Computed values

SiF3I adsorbed on Si-terminated tetragonal MoSi2(112) was studied in rev-vdW-DF2, where its maximum F-Si bond length within the adsorbate equals 1.59 Å and its intra-adsorbate Si–I bond length equals 2.41 Å.